Simulation summary

Ga2Se2Te (I41md, no. 109), S_{Se} center, 1 out of 12 | DFT (PBEsol) | substitution energy E_sub -0.24 eV
Cd4Zn4SSe7 (Pm), Hg substituting for Cd (site 4 of 4), 1 in 8 | DFT (LDA) (remark: doubtful: it includes the strain energy of another functional's geometry) | substitution energy E_sub 0.70 eV
mitrofanovite Pt3Te4, Re_{Pt} center (next to 3 Pt and 3 Te), 1 out of 12 | DFT (PBEsol) | substitution energy E_sub 2.36 eV
GaGeSb (P-3m1, no. 164), Si_{Ge} center, 1 out of 8 | r2SCAN+SOC | substitution energy E_sub 0.19 eV
Cs2VCl4Br2 (I4/mmm, no. 139), Sr_{Cs} center, 1 out of 8 | MACE-MPA-0 (machine-learned potential) | substitution energy E_sub -2.21 eV
InAlPSb (P3m1, no. 156), Bi_{Sb} center (next to 1 Al and 3 In), 1 out of 18 | DFT (r2SCAN) | substitution energy E_sub 0.61 eV
Ag2GaAlO4 (I-4, no. 82), Si_{Ga} center, 1 out of 4 | r2SCAN+rVV10 | substitution energy E_sub -2.74 eV
Pd2Si (palladium silicide) (P31m, no. 157), Li_{Pd} center (4-fold site), 1 out of 18 | PET-OMat-S (machine-learned potential) | substitution energy E_sub 0.48 eV
anorpiment (As2S3) (P-1), Si substituting for As (site 1 of 4), 1 in 16 | r2SCAN+D3(BJ) (remark: doubtful: it includes the strain energy of another functional's geometry) | substitution energy E_sub 0.03 eV
hexagonal tungsten disilicide, Cu_{Si} center, 1 out of 18 | DFT (LDA) (remark: doubtful: it includes the strain energy of another functional's geometry) | substitution energy E_sub 0.10 eV
Bi3AsSe3 (P21/m, no. 11), Te_{Se} center (site 1 of 3), 1 out of 12 | DFT (PBEsol) (remark: doubtful: the cells may differ in a second way, such as a distortion that only some of them made, so their differences needn't come from the stated change) | substitution energy E_sub 0.20 eV
NbRu2Al (Fm-3m), Mo substituting for Al, 1 in 8 | revTPSS (remark: doubtful: it includes the strain energy of another functional's geometry) | substitution energy E_sub 2.88 eV
FeAlGe (I4mm, no. 107), As_{Ge} center, 1 out of 9 | DFT (PBEsol) | substitution energy E_sub 0.41 eV
In2Al2BAs5 (R3m, no. 160), Ge_{In} center (site 2 of 2), 1 out of 8 | hybrid DFT (HSE06) (remark: doubtful: it includes the strain energy of another functional's geometry) | substitution energy E_sub 1.02 eV
α-tin(II) sulfide, As_{Sn} center, 1 out of 16 | DFT (r2SCAN) (remark: doubtful) | substitution energy E_sub 1.85 eV
Zr5Si3 (Fmmm, no. 69), Al_{Si} center (9-fold site), 1 out of 12 | DFT (r2SCAN) | substitution energy E_sub 1.39 eV
Pd5AuCu2 (I4/mmm), Ag substituting for Cu, 1 in 8 | DFT (r2SCAN) | substitution energy E_sub 0.15 eV
CsAgO (I4/mmm, no. 139), Ni_{Ag} center, 1 out of 12 | hybrid DFT (HSE06) | substitution energy E_sub -1.18 eV
B11 TiAu, Ge_{Ti} center, 1 out of 16 | DFT (LDA) (remark: doubtful: it includes the strain energy of another functional's geometry) | substitution energy E_sub 0.68 eV
La2FeZnO6 (R-3, no. 148), Ti_{La} center, 1 out of 8 | DFT (PBEsol) | substitution energy E_sub 2.68 eV
TaMoN (P4/nmm, no. 129), Lu_{Ta} center, 1 out of 8 | DFT (PBEsol) | substitution energy E_sub -0.97 eV
RaCd2Sb2 (P-3m1, no. 164), Au_{Cd} center, 1 out of 12 | DFT (r2SCAN) | substitution energy E_sub 0.67 eV
L12 FePd3 (Pm-3m, no. 221), Pt_{Fe} center, 1 out of 8 | MACE-MPA-0 (machine-learned potential) | substitution energy E_sub 0.24 eV
SrSnS3 (R-3, no. 148), substitutional vanadium impurity at the Sn site, 1 out of 6 | r2SCAN+D3(BJ) | substitution energy E_sub -1.02 eV